Q: What does PBEsol give for Al6Mo2ScTi7 (C2, monoclinic)?
A: The density is 4.770 g/cm³, the mean distance to the nearest neighbour is 2.702 Å, the lattice constant a is 6.262 Å, the lattice constant b is 13.05 Å, the lattice constant c is 6.254 Å and the β of the conventional cell is 90.33 °.

Q: What does r²SCAN give for GeNi2Pd2Sn (P-1, triclinic)?
A: The density is 9.792 g/cm³, the mean distance to the nearest neighbour is 2.448 Å, the lattice constant a is 5.197 Å, the lattice constant b is 5.333 Å, the lattice constant c is 7.261 Å and the mean distance from Sn to its 9 nearest neighbours is 2.617 Å.

Q: What does PBEsol give for AlO9ScY4 (P21/c, monoclinic)?
A: The density is 4.547 g/cm³, the mean distance to the nearest neighbour is 2.000 Å, the lattice constant a is 7.270 Å, the lattice constant b is 10.60 Å, the lattice constant c is 11.39 Å and the β of the conventional cell is 107.8 °.

Q: What does r²SCAN give for CdMg5Se6 (C2/m, monoclinic)?
A: The density is 4.690 g/cm³, the mean distance to the nearest neighbour is 2.741 Å, the lattice constant a is 20.24 Å, the lattice constant b is 3.894 Å, the lattice constant c is 6.746 Å and the β of the conventional cell is 109.5 °.

Task: estimate the PBEsol result for CaO8SrW2 (P2, monoclinic).
Answer: density 6.537 g/cm³, mean distance to the nearest neighbour 1.930 Å, lattice constant a 5.251 Å, lattice constant b 5.737 Å, lattice constant c 5.277 Å and β of the conventional cell 95.05 °

Task: estimate the r²SCAN result for Al5InPt4 (Cm, monoclinic).
Answer: density 10.28 g/cm³, mean distance to the nearest neighbour 2.551 Å, lattice constant a 12.90 Å, lattice constant b 4.251 Å, lattice constant c 7.399 Å and β of the conventional cell 124.9 °

Q: What does HSE06 give for AuBr2K2Rb (Imm2, orthorhombic)?
A: The density is 3.611 g/cm³, the mean distance to the nearest neighbour is 3.372 Å, the mean distance from Rb to its 6 nearest neighbours is 3.465 Å and the mean distance from K to its 6 nearest neighbours is 3.394 Å.

Experimentally, HfO3Sr (perovskite) has a density of 7.74 g/cm³ (from unit-cell volume).
Q: What does HSE06 give for HfO3Sr (Ima2, orthorhombic)?
A: The density is 7.002 g/cm³, the mean distance to the nearest neighbour is 2.162 Å, the lattice constant a is 5.732 Å, the lattice constant b is 9.480 Å, the lattice constant c is 5.484 Å and the mean distance from Sr to its 6 nearest neighbours is 2.479 Å.

Task: estimate the PBEsol result for F5GaGe (C2/c, monoclinic).
Answer: density 4.165 g/cm³, mean distance to the nearest neighbour 1.922 Å, lattice constant a 7.376 Å, lattice constant b 7.303 Å, lattice constant c 7.204 Å and β of the conventional cell 102.7 °

Task: estimate the r²SCAN result for Ag5AlPd (P1, triclinic).
Answer: density 9.650 g/cm³, mean distance to the nearest neighbour 2.758 Å, lattice constant a 4.824 Å, lattice constant b 4.994 Å, lattice constant c 5.037 Å and mean distance from Ag to its 12 nearest neighbours 2.868 Å

Q: What does PBEsol give for Co3CuNi4 (P2/m, monoclinic)?
A: The density is 9.387 g/cm³, the mean distance to the nearest neighbour is 2.424 Å, the lattice constant a is 4.913 Å, the lattice constant b is 3.483 Å, the lattice constant c is 5.457 Å and the β of the conventional cell is 115.8 °.

Task: estimate the HSE06 result for BaO15Sr4Ta4 (P3m1, trigonal).
Answer: density 7.381 g/cm³, mean distance to the nearest neighbour 2.061 Å, lattice constant a 5.685 Å, lattice constant c 11.67 Å, mean distance from Ba to its 9 nearest neighbours 2.823 Å and mean distance from Sr to its 9 nearest neighbours 2.772 Å

Task: estimate the PBEsol result for BaHfNbO6Pb (F-43m, cubic).
Answer: density 8.636 g/cm³, mean distance to the nearest neighbour 2.198 Å, lattice constant a 8.181 Å, mean distance from Ba to its 12 nearest neighbours 2.893 Å and mean distance from Pb to its 12 nearest neighbours 2.893 Å

In experiments on CuZn (zhanghengite, Pm-3m), the density is 8.32 g/cm³ (calculated from X-ray cell).
Task: estimate the r²SCAN result for CuZn (Fd-3m, cubic).
Answer: density 8.566 g/cm³, mean distance to the nearest neighbour 2.605 Å, lattice constant a 7.367 Å and mean distance from Cu to its 12 nearest neighbours 2.605 Å

Task: estimate the HSE06 result for Al8AsIn2N8Sb (P-4, tetragonal).
Answer: density 4.616 g/cm³, mean distance to the nearest neighbour 1.993 Å, lattice constant a 7.441 Å, lattice constant c 4.900 Å, mean distance from As to its 4 nearest neighbours 2.369 Å and mean distance from Sb to its 4 nearest neighbours 2.479 Å

Task: estimate the r²SCAN result for Sb3AsN4O4 (P1).
Answer: density 4.154 g/cm³, mean distance to the nearest neighbour 1.857 Å, lattice constant a 5.373 Å, lattice constant b 5.397 Å, lattice constant c 7.755 Å and mean distance from Sb to its 4 nearest neighbours 1.939 Å

Q: What does PBEsol give for Co5Fe3 (I4/mmm, tetragonal)?
A: The density is 8.934 g/cm³, the mean distance to the nearest neighbour is 2.470 Å, the lattice constant a is 4.980 Å, the lattice constant c is 6.927 Å, the mean distance from Fe to its 12 nearest neighbours is 2.477 Å and the mean distance from Co to its 12 nearest neighbours is 2.477 Å.

Task: estimate the PBEsol result for CoFeGa2HfIr2Ni (I212121, orthorhombic).
Answer: density 13.59 g/cm³, mean distance to the nearest neighbour 2.550 Å, lattice constant a 5.610 Å, lattice constant b 5.615 Å, lattice constant c 13.59 Å and mean distance from Co to its 13 nearest neighbours 2.710 Å

Q: What does PBEsol give for Co3Cu3Ni2 (P2/m, monoclinic)?
A: The density is 9.369 g/cm³, the mean distance to the nearest neighbour is 2.450 Å, the lattice constant a is 4.964 Å, the lattice constant b is 3.498 Å, the lattice constant c is 5.493 Å and the β of the conventional cell is 115.7 °.

Task: estimate the r²SCAN result for Au3InN4Sr4 (I4mm, tetragonal).
Answer: density 8.020 g/cm³, mean distance to the nearest neighbour 2.242 Å, lattice constant a 5.319 Å, lattice constant c 16.28 Å, mean distance from In to its nearest neighbour 2.070 Å and mean distance from Au to its nearest neighbour 2.072 Å

Q: What does HSE06 give for Al2AsGa4PSb4 (P1, triclinic)?
A: The density is 4.866 g/cm³, the mean distance to the nearest neighbour is 2.493 Å, the lattice constant a is 7.264 Å, the lattice constant b is 7.265 Å, the lattice constant c is 8.072 Å and the mean distance from As to its 4 nearest neighbours is 2.481 Å.

Q: What does r²SCAN give for CoGe2La2N2Pd (P-4m2, tetragonal)?
A: The density is 7.671 g/cm³, the mean distance to the nearest neighbour is 2.156 Å, the mean distance from Pd to its 8 nearest neighbours is 2.578 Å and the mean distance from Co to its 8 nearest neighbours is 2.578 Å.

Q: What does HSE06 give for Ag3K2LiO8V2 (P-4, tetragonal)?
A: The density is 4.359 g/cm³, the mean distance to the nearest neighbour is 1.978 Å, the lattice constant a is 5.555 Å, the lattice constant c is 7.883 Å, the mean distance from Ag to its 4 nearest neighbours is 2.341 Å and the mean distance from Li to its 4 nearest neighbours is 2.070 Å.

Q: What does PBEsol give for Al3BaCu6Eu2 (C2/m, monoclinic)?
A: The density is 6.196 g/cm³, the mean distance to the nearest neighbour is 2.585 Å, the lattice constant a is 7.368 Å, the lattice constant b is 12.75 Å, the lattice constant c is 5.714 Å and the β of the conventional cell is 115.6 °.